Relaxed structures from a DFT study of EtOH adsorbed on chlorinated α-Al2O3(0001), with 5.1 terminal Cl and 5.1 bridging OH per nm²

They can include metastable forms and reference structures, such as a clean host or a free molecule. Learned potentials proposed many of the starting structures, and made any amorphous part.

A slab (Al56C2Cl14H20O85), relaxed in r2SCAN+rVV10 with the first 49 atoms held:
177
Lattice="12.5758 0 0 -6.2879 10.891 0 0 0 33" pbc="T T F"
Cl 7.958 1.451 5
Cl 3.473 2.996 5
Cl -1.035 4.543 5
Cl 7.07 6.114 5
Cl 2.557 7.667 5
Cl -1.926 9.218 5
Cl 6.163 10.778 5.001
H 1.761 1.189 6.833
H 9.84 2.751 6.829
H 5.354 4.301 6.833
H 0.86 5.86 6.831
H -3.632 7.416 6.831
H 4.453 8.972 6.831
H -0.038 10.528 6.832
Al 7.937 1.525 7.087
Al 3.446 3.079 7.087
Al -1.046 4.635 7.087
Al 7.04 6.192 7.087
Al 2.547 7.748 7.087
Al -1.944 9.303 7.087
Al 6.141 10.86 7.087
O 1.212 1.088 7.631
O 9.296 2.645 7.631
O 4.805 4.2 7.631
O 0.312 5.756 7.629
O -4.177 7.312 7.631
O 3.905 8.868 7.629
O -0.585 10.424 7.63
O 10.987 0.624 7.8
O 3.785 1.535 7.829
O 6.496 2.179 7.801
O -0.706 3.09 7.828
O 2.005 3.735 7.8
O 7.378 4.646 7.828
O -2.487 5.291 7.801
O 2.886 6.202 7.827
O 5.598 6.847 7.8
O -1.605 7.758 7.828
O 1.106 8.403 7.801
O 6.479 9.314 7.828
O -3.385 9.959 7.801
O 1.988 10.87 7.827
Al 5.338 1.126 8.641
Al 0.847 2.682 8.64
Al 8.931 4.238 8.641
Al 4.44 5.794 8.639
Al -0.051 7.349 8.64
Al -4.543 8.906 8.641
Al 3.542 10.462 8.64
Al 2.737 0.518 8.989
Al 10.818 2.077 8.983
Al 6.327 3.633 8.987
Al 1.836 5.188 8.986
Al -2.656 6.744 8.986
Al 5.43 8.3 8.985
Al 0.936 9.855 8.986
O 4.312 0.075 9.888
O 6.746 0.545 9.916
O 9.607 0.964 9.924
O -0.184 1.634 9.878
O 2.256 2.101 9.912
O 5.119 2.52 9.923
O 7.897 3.192 9.882
O 10.337 3.655 9.905
O 0.626 4.073 9.918
O 3.409 4.747 9.881
O 5.848 5.215 9.914
O 8.707 5.631 9.922
O -1.082 6.304 9.875
O 1.36 6.773 9.911
O 4.219 7.185 9.922
O 7.002 7.857 9.881
O -3.135 8.325 9.914
O -0.269 8.746 9.926
O 2.507 9.417 9.879
O 4.948 9.883 9.908
O -4.761 10.301 9.921
Al 12.562 0.003 10.729
Al 8.069 1.56 10.737
Al 3.581 3.113 10.732
Al -0.915 4.673 10.727
Al 7.173 6.228 10.741
Al 2.681 7.788 10.732
Al -1.807 9.331 10.75
Al 0.916 2.59 11.242
Al 8.996 4.144 11.241
Al 4.506 5.698 11.242
Al 0.019 7.254 11.25
Al -4.465 8.806 11.246
Al 3.604 10.371 11.242
Al 5.412 1.017 11.252
O -2.258 5.15 12.047
O 6.568 9.408 12.046
O 8.356 0.068 12.072
O 11.222 0.493 12.069
O 1.089 0.958 12.099
O 3.872 1.624 12.058
O 6.727 2.042 12.073
O 9.17 2.513 12.097
O -0.624 3.18 12.057
O 2.242 3.6 12.068
O 4.683 4.072 12.108
O 7.456 4.74 12.069
O 0.202 5.613 12.075
O 2.966 6.292 12.068
O 5.831 6.711 12.073
O 8.277 7.176 12.111
O -1.518 7.863 12.054
O 1.335 8.263 12.089
O 3.784 8.729 12.077
O -3.145 9.825 12.071
O -0.696 10.287 12.14
Al 2.663 0.511 12.993
Al 10.741 2.083 12.998
Al 6.254 3.629 13.009
Al 1.75 5.189 13.005
Al -2.709 6.731 13.014
Al 5.352 8.299 12.973
Al 0.873 9.836 13.064
Al 8.131 1.469 13.329
Al 3.642 3.021 13.324
Al -0.844 4.592 13.318
Al 7.246 6.136 13.347
Al 2.736 7.694 13.323
Al -6.226 10.807 13.323
Al -1.726 9.23 13.359
O 4.297 7.296 14.148
O 6.986 0.429 14.22
O 9.687 1.075 14.155
O 2.49 1.97 14.178
O 5.191 2.62 14.159
O -1.995 3.542 14.189
O 0.704 4.168 14.151
O 6.075 5.099 14.214
O 8.791 5.721 14.176
O -1.206 6.208 14.195
O 1.593 6.642 14.228
O -2.908 8.199 14.186
O -0.202 8.82 14.243
O 5.197 9.747 14.156
O -4.681 10.394 14.154
O 7.761 3.071 14.315
O 3.274 4.607 14.345
O 2.409 9.302 14.303
O -0.312 1.5 14.36
O 6.873 7.734 14.352
O -2.111 10.84 14.361
Al 3.753 10.41 14.84
Al 5.524 1.078 14.893
Al 1.045 2.624 14.885
Al 9.131 4.176 14.904
Al 4.609 5.747 14.87
Al -4.346 8.85 14.891
H 7.257 2.958 15.14
H 2.73 4.494 15.144
H -1.657 6.077 15.058
Al 0.172 7.287 15.053
H 6.298 7.655 15.131
H -2.676 10.749 15.149
H 11.726 1.379 15.162
H 1.976 9.021 15.166
O 1.449 8.239 16.391
H 2.155 7.651 16.716
Cl -0.763 6.484 16.886
Cl 3.941 10.525 16.939
Cl 5.435 1.188 16.993
Cl 1.078 2.715 16.979
Cl 8.879 4.03 16.983
Cl 4.33 5.931 16.965
Cl -4.37 8.949 16.987
H 1.29 10.081 17.325
H -0.141 9.027 17.446
C 0.942 9.071 17.523
C 1.453 8.527 18.823
H 2.545 8.55 18.855
H 1.098 7.51 18.99
H 1.085 9.155 19.636

A slab (Al56C2Cl14H20O85), relaxed in r2SCAN+rVV10 with the first 49 atoms held:
177
Lattice="12.5758 0 0 -6.2879 10.891 0 0 0 33" pbc="T T F"
Cl 7.958 1.451 5
Cl 3.473 2.996 5
Cl -1.035 4.543 5
Cl 7.07 6.114 5
Cl 2.557 7.667 5
Cl -1.926 9.218 5
Cl 6.163 10.778 5.001
H 1.761 1.189 6.833
H 9.84 2.751 6.829
H 5.354 4.301 6.833
H 0.86 5.86 6.831
H -3.632 7.416 6.831
H 4.453 8.972 6.831
H -0.038 10.528 6.832
Al 7.937 1.525 7.087
Al 3.446 3.079 7.087
Al -1.046 4.635 7.087
Al 7.04 6.192 7.087
Al 2.547 7.748 7.087
Al -1.944 9.303 7.087
Al 6.141 10.86 7.087
O 1.212 1.088 7.631
O 9.296 2.645 7.631
O 4.805 4.2 7.631
O 0.312 5.756 7.629
O -4.177 7.312 7.631
O 3.905 8.868 7.629
O -0.585 10.424 7.63
O 10.987 0.624 7.8
O 3.785 1.535 7.829
O 6.496 2.179 7.801
O -0.706 3.09 7.828
O 2.005 3.735 7.8
O 7.378 4.646 7.828
O -2.487 5.291 7.801
O 2.886 6.202 7.827
O 5.598 6.847 7.8
O -1.605 7.758 7.828
O 1.106 8.403 7.801
O 6.479 9.314 7.828
O -3.385 9.959 7.801
O 1.988 10.87 7.827
Al 5.338 1.126 8.641
Al 0.847 2.682 8.64
Al 8.931 4.238 8.641
Al 4.44 5.794 8.639
Al -0.051 7.349 8.64
Al -4.543 8.906 8.641
Al 3.542 10.462 8.64
Al 2.735 0.522 8.99
Al 10.818 2.077 8.984
Al 6.327 3.631 8.988
Al 1.837 5.186 8.986
Al -2.654 6.743 8.987
Al 5.43 8.3 8.983
Al 0.936 9.856 8.985
O 4.306 0.081 9.889
O 6.743 0.545 9.915
O 9.606 0.965 9.918
O -0.182 1.636 9.874
O 2.26 2.106 9.917
O 5.115 2.516 9.93
O 7.899 3.189 9.882
O 10.337 3.658 9.909
O 0.631 4.078 9.922
O 3.408 4.746 9.882
O 5.848 5.214 9.912
O 8.711 5.633 9.921
O -1.08 6.301 9.883
O 1.356 6.769 9.91
O 4.22 7.187 9.92
O 7.003 7.859 9.879
O -3.133 8.326 9.916
O -0.273 8.744 9.924
O 2.508 9.414 9.877
O 4.949 9.88 9.903
O -4.762 10.298 9.921
Al 12.56 0.005 10.727
Al 8.07 1.558 10.738
Al 3.58 3.12 10.747
Al -0.91 4.665 10.737
Al 7.173 6.228 10.733
Al 2.681 7.782 10.727
Al -1.809 9.338 10.741
Al 0.917 2.586 11.249
Al 9.003 4.138 11.245
Al 4.508 5.698 11.243
Al 0.019 7.245 11.245
Al -4.471 8.816 11.246
Al 3.608 10.368 11.236
Al 5.402 1.03 11.252
O 11.219 0.483 12.044
O -0.625 3.194 12.042
O 8.359 0.071 12.056
O 1.103 0.95 12.084
O 3.864 1.625 12.093
O 6.728 2.043 12.075
O 9.176 2.507 12.105
O 2.235 3.593 12.091
O 4.683 4.059 12.094
O 7.464 4.738 12.055
O -2.252 5.16 12.063
O 0.197 5.622 12.118
O 2.967 6.291 12.055
O 5.835 6.715 12.069
O 8.274 7.183 12.103
O -1.515 7.85 12.065
O 1.336 8.266 12.069
O 3.782 8.738 12.087
O 6.564 9.406 12.058
O -3.147 9.827 12.079
O -0.706 10.289 12.117
Al 2.647 0.528 13.027
Al 10.765 2.064 13.008
Al 6.251 3.625 12.993
Al 1.768 5.17 13.034
Al -2.729 6.737 12.995
Al 5.352 8.31 12.992
Al 0.87 9.847 13.008
Al 8.149 1.464 13.336
Al -0.846 4.568 13.331
Al 7.245 6.138 13.329
Al 2.747 7.692 13.312
Al -1.744 9.244 13.339
Al -6.234 10.82 13.32
Al 3.636 3.027 13.358
O 4.298 7.302 14.134
O 6.986 0.415 14.185
O 9.692 1.052 14.169
O -0.311 1.544 14.199
O 5.199 2.615 14.179
O -2.013 3.534 14.177
O 0.678 4.173 14.204
O 6.093 5.08 14.172
O 8.792 5.725 14.156
O 1.606 6.644 14.189
O -2.903 8.195 14.185
O -0.195 8.83 14.193
O 5.191 9.767 14.186
O -4.69 10.396 14.159
O 2.475 1.996 14.266
O 3.314 4.636 14.317
O -1.227 6.176 14.334
O 2.377 9.289 14.305
O 7.771 3.057 14.351
O 6.876 7.724 14.37
O -2.112 10.836 14.367
Al 4.648 5.757 14.842
Al 5.541 1.059 14.885
Al 9.125 4.178 14.89
Al 0.146 7.264 14.876
Al -4.347 8.852 14.89
Al 3.74 10.398 14.9
Al 1.035 2.66 15.047
H -0.774 1.422 15.057
H 7.218 2.955 15.145
H -1.777 6.07 15.129
H 1.867 9.181 15.126
H 2.828 4.422 15.175
H 6.331 7.6 15.169
H -2.645 10.708 15.172
O 2.087 3.882 16.392
H 1.489 4.583 16.708
Cl 0.053 1.944 16.892
Cl 4.808 6.015 16.932
Cl 5.549 1.081 16.99
Cl 9.087 4.268 16.985
Cl 0.168 7.04 16.981
Cl -4.281 8.977 16.984
Cl 3.486 10.255 16.978
H 3.893 3.494 17.322
H 2.627 2.263 17.56
C 2.844 3.328 17.552
C 2.408 4.015 18.812
H 2.599 5.088 18.757
H 1.349 3.836 19.007
H 2.981 3.616 19.65

A slab (Al56C2Cl14H20O85), relaxed in r2SCAN+rVV10 with the first 49 atoms held:
177
Lattice="12.5758 0 0 -6.2879 10.891 0 0 0 33" pbc="T T F"
Cl 7.958 1.451 5
Cl 3.473 2.996 5
Cl -1.035 4.543 5
Cl 7.07 6.114 5
Cl 2.557 7.667 5
Cl -1.926 9.218 5
Cl 6.163 10.778 5.001
H 1.761 1.189 6.833
H 9.84 2.751 6.829
H 5.354 4.301 6.833
H 0.86 5.86 6.831
H -3.632 7.416 6.831
H 4.453 8.972 6.831
H -0.038 10.528 6.832
Al 7.937 1.525 7.087
Al 3.446 3.079 7.087
Al -1.046 4.635 7.087
Al 7.04 6.192 7.087
Al 2.547 7.748 7.087
Al -1.944 9.303 7.087
Al 6.141 10.86 7.087
O 1.212 1.088 7.631
O 9.296 2.645 7.631
O 4.805 4.2 7.631
O 0.312 5.756 7.629
O -4.177 7.312 7.631
O 3.905 8.868 7.629
O -0.585 10.424 7.63
O 10.987 0.624 7.8
O 3.785 1.535 7.829
O 6.496 2.179 7.801
O -0.706 3.09 7.828
O 2.005 3.735 7.8
O 7.378 4.646 7.828
O -2.487 5.291 7.801
O 2.886 6.202 7.827
O 5.598 6.847 7.8
O -1.605 7.758 7.828
O 1.106 8.403 7.801
O 6.479 9.314 7.828
O -3.385 9.959 7.801
O 1.988 10.87 7.827
Al 5.338 1.126 8.641
Al 0.847 2.682 8.64
Al 8.931 4.238 8.641
Al 4.44 5.794 8.639
Al -0.051 7.349 8.64
Al -4.543 8.906 8.641
Al 3.542 10.462 8.64
Al 2.734 0.521 8.987
Al 10.818 2.078 8.985
Al 6.327 3.632 8.986
Al 1.837 5.187 8.986
Al -2.657 6.744 8.986
Al 5.432 8.297 8.988
Al 0.937 9.856 8.984
O 4.304 0.08 9.882
O 6.744 0.543 9.905
O 9.609 0.962 9.918
O -0.184 1.635 9.882
O 2.255 2.103 9.915
O 5.114 2.52 9.922
O 7.901 3.193 9.876
O 10.342 3.662 9.912
O 0.626 4.074 9.922
O 3.409 4.745 9.881
O 5.848 5.213 9.914
O 8.714 5.634 9.926
O -1.086 6.305 9.88
O 1.355 6.771 9.908
O 4.222 7.189 9.919
O 7.007 7.854 9.888
O -3.135 8.324 9.916
O -0.274 8.742 9.924
O 2.511 9.414 9.878
O 4.951 9.881 9.912
O -4.762 10.3 9.923
Al 12.564 0.002 10.732
Al 8.068 1.561 10.727
Al 3.58 3.117 10.742
Al -0.912 4.677 10.732
Al 2.682 7.782 10.729
Al -1.812 9.339 10.737
Al 7.176 6.219 10.75
Al 5.403 1.032 11.242
Al 0.913 2.586 11.243
Al 4.518 5.694 11.245
Al 0.012 7.259 11.242
Al 3.61 10.369 11.242
Al 9.002 4.143 11.251
Al -4.468 8.797 11.252
O 6.726 2.038 12.048
O 2.975 6.296 12.046
O 8.359 0.068 12.058
O 11.225 0.488 12.068
O 1.09 0.96 12.108
O 3.863 1.629 12.069
O 9.185 2.502 12.075
O -0.627 3.18 12.069
O 2.238 3.599 12.073
O 4.684 4.064 12.111
O 7.465 4.751 12.054
O -2.257 5.151 12.089
O 0.191 5.618 12.077
O 5.837 6.714 12.07
O 8.287 7.175 12.14
O -1.525 7.847 12.072
O 1.341 8.272 12.069
O 3.784 8.737 12.099
O 6.567 9.403 12.058
O -3.154 9.821 12.073
O -0.711 10.293 12.097
Al 2.661 0.517 13.01
Al 10.733 2.077 13.005
Al 6.274 3.619 13.014
Al 1.759 5.188 12.973
Al 5.358 8.29 12.993
Al 0.86 9.863 12.998
Al -2.72 6.725 13.064
Al 8.139 1.481 13.319
Al 3.653 3.025 13.348
Al -0.857 4.583 13.324
Al 2.757 7.695 13.323
Al -1.75 9.249 13.328
Al 6.337 10.8 13.324
Al 7.257 6.118 13.36
O 0.704 4.185 14.149
O 6.988 0.431 14.19
O 9.687 1.056 14.152
O 2.482 1.987 14.214
O 5.198 2.61 14.176
O 7.778 3.097 14.197
O -1.999 3.53 14.229
O 6.075 5.088 14.186
O 8.782 5.709 14.244
O 1.604 6.636 14.155
O 4.302 7.282 14.154
O -2.895 8.209 14.219
O -0.195 8.855 14.154
O 5.184 9.749 14.178
O -4.69 10.399 14.16
O -0.319 1.495 14.345
O -1.183 6.191 14.304
O -2.12 10.85 14.315
O 3.28 4.623 14.352
O 6.871 7.729 14.361
O 2.383 9.279 14.36
Al 0.161 7.299 14.84
Al 5.538 1.064 14.905
Al 1.016 2.635 14.87
Al 4.637 5.738 14.892
Al -4.356 8.856 14.892
Al 3.74 10.403 14.886
H 11.712 1.382 15.143
H 7.327 2.966 15.06
Al 9.155 4.176 15.054
H 2.705 4.544 15.131
H 6.307 7.638 15.148
H -2.624 10.737 15.14
H -1.617 5.91 15.167
H 1.845 9.157 15.163
O -2.136 5.12 16.393
H -1.432 4.525 16.707
Cl 8.219 3.377 16.887
Cl 0.357 7.426 16.938
Cl 5.287 0.92 16.984
Cl 0.734 2.816 16.965
Cl 4.614 5.836 16.987
Cl -4.442 8.958 16.993
Cl 3.773 10.494 16.98
H -2.292 6.96 17.334
C -2.626 5.945 17.537
H 8.866 5.892 17.486
C -2.079 5.401 18.823
H -0.988 5.43 18.828
H -2.425 4.382 18.998
H -2.428 6.025 19.647

A slab (Al56C2Cl14H20O85), relaxed in r2SCAN+rVV10 with the first 49 atoms held:
177
Lattice="12.5758 0 0 -6.2879 10.891 0 0 0 33" pbc="T T F"
Cl 7.958 1.451 5
Cl 3.473 2.996 5
Cl -1.035 4.543 5
Cl 7.07 6.114 5
Cl 2.557 7.667 5
Cl -1.926 9.218 5
Cl 6.163 10.778 5.001
H 1.761 1.189 6.833
H 9.84 2.751 6.829
H 5.354 4.301 6.833
H 0.86 5.86 6.831
H -3.632 7.416 6.831
H 4.453 8.972 6.831
H -0.038 10.528 6.832
Al 7.937 1.525 7.087
Al 3.446 3.079 7.087
Al -1.046 4.635 7.087
Al 7.04 6.192 7.087
Al 2.547 7.748 7.087
Al -1.944 9.303 7.087
Al 6.141 10.86 7.087
O 1.212 1.088 7.631
O 9.296 2.645 7.631
O 4.805 4.2 7.631
O 0.312 5.756 7.629
O -4.177 7.312 7.631
O 3.905 8.868 7.629
O -0.585 10.424 7.63
O 10.987 0.624 7.8
O 3.785 1.535 7.829
O 6.496 2.179 7.801
O -0.706 3.09 7.828
O 2.005 3.735 7.8
O 7.378 4.646 7.828
O -2.487 5.291 7.801
O 2.886 6.202 7.827
O 5.598 6.847 7.8
O -1.605 7.758 7.828
O 1.106 8.403 7.801
O 6.479 9.314 7.828
O -3.385 9.959 7.801
O 1.988 10.87 7.827
Al 5.338 1.126 8.641
Al 0.847 2.682 8.64
Al 8.931 4.238 8.641
Al 4.44 5.794 8.639
Al -0.051 7.349 8.64
Al -4.543 8.906 8.641
Al 3.542 10.462 8.64
Al 2.736 0.519 8.988
Al 10.818 2.076 8.983
Al 6.327 3.631 8.986
Al 1.837 5.19 8.986
Al -2.656 6.745 8.984
Al 5.428 8.3 8.986
Al 0.938 9.854 8.988
O 4.309 0.076 9.885
O 6.745 0.545 9.912
O 9.609 0.965 9.923
O -0.184 1.636 9.88
O 2.256 2.103 9.915
O 5.118 2.519 9.924
O 7.899 3.191 9.88
O 10.34 3.657 9.909
O 0.628 4.074 9.921
O 3.408 4.746 9.883
O 5.848 5.213 9.913
O 8.709 5.632 9.923
O -1.082 6.303 9.874
O 1.359 6.771 9.913
O 4.219 7.185 9.923
O 7.001 7.857 9.88
O -3.138 8.326 9.91
O -0.269 8.744 9.924
O 2.51 9.414 9.879
O 4.949 9.883 9.909
O -4.763 10.302 9.921
Al 12.561 0.003 10.73
Al 8.069 1.557 10.735
Al 3.582 3.114 10.735
Al -0.912 4.675 10.725
Al 7.172 6.227 10.737
Al 2.681 7.785 10.742
Al -1.809 9.332 10.743
Al 0.915 2.589 11.242
Al 8.998 4.144 11.239
Al 4.506 5.698 11.244
Al -4.47 8.807 11.243
Al 3.604 10.366 11.246
Al 5.411 1.016 11.251
Al 0.02 7.259 11.252
O -1.533 7.855 12.038
O 6.567 9.406 12.049
O 8.353 0.067 12.06
O 11.225 0.494 12.068
O 1.088 0.961 12.107
O 3.869 1.622 12.062
O 6.729 2.042 12.07
O 9.168 2.518 12.098
O -0.621 3.183 12.064
O 2.237 3.6 12.08
O 4.681 4.066 12.104
O 7.462 4.738 12.063
O -2.255 5.155 12.058
O 0.197 5.619 12.086
O 2.973 6.292 12.071
O 5.834 6.71 12.069
O 8.276 7.177 12.109
O 1.345 8.261 12.08
O 3.786 8.728 12.086
O -3.151 9.823 12.069
O -0.702 10.284 12.122
Al 2.663 0.505 12.996
Al 10.736 2.081 12.995
Al 6.253 3.624 13
Al 1.758 5.196 13.008
Al -2.715 6.742 13.006
Al 5.35 8.294 12.981
Al 0.869 9.824 13.055
Al 8.129 1.456 13.325
Al 3.65 3.017 13.33
Al -0.852 4.609 13.313
Al 7.245 6.133 13.339
Al -1.73 9.225 13.344
Al -6.235 10.801 13.324
Al 2.746 7.698 13.351
O 9.685 1.069 14.138
O 6.979 0.416 14.201
O 2.492 1.969 14.193
O 5.199 2.607 14.16
O -1.988 3.545 14.187
O 0.689 4.184 14.168
O 6.086 5.083 14.191
O 8.796 5.72 14.173
O 1.602 6.63 14.215
O 4.31 7.278 14.159
O -2.915 8.201 14.19
O -0.211 8.778 14.17
O 5.189 9.742 14.158
O -4.687 10.397 14.155
O 7.766 3.057 14.339
O 3.283 4.6 14.348
O -1.208 6.235 14.258
O 2.408 9.301 14.327
O -0.312 1.488 14.385
O 6.874 7.726 14.356
O -2.113 10.832 14.351
Al 5.53 1.058 14.898
Al 1.035 2.62 14.855
Al 9.128 4.165 14.885
Al 4.633 5.729 14.886
Al -4.356 8.853 14.887
Al 3.751 10.415 14.867
H 7.224 2.95 15.139
H -1.733 6.065 15.055
Al 0.233 7.304 15.086
H 6.291 7.645 15.13
H -2.659 10.727 15.149
H 11.726 1.335 15.186
H 2.775 4.464 15.166
H 1.919 9.101 15.202
H 0.186 5.067 16.289
O -0.189 5.948 16.48
Cl 1.135 8.5 16.761
Cl 4.055 10.724 16.925
Cl 5.431 1.137 16.991
Cl 1.049 2.915 16.957
Cl 9.06 4.123 16.987
Cl 4.535 5.75 16.983
Cl -4.38 8.967 16.984
H -2.471 6.626 17.721
H -1.35 8.005 17.839
C -0.407 6.065 17.939
C -1.559 6.994 18.189
H -0.625 5.052 18.275
H 0.525 6.414 18.38
H -1.74 7.052 19.264
